Computed values

At the HSE06+D3(BJ) level, K4SrSe2F2 [P4/mmm] shows a calculated bandgap of 2.08 eV.